Calculated properties

According to PBEsol, Si: the Si(001) surface with 3 O and 2 Si added, structure 0065e1 has an energy from the start of -0.23 eV.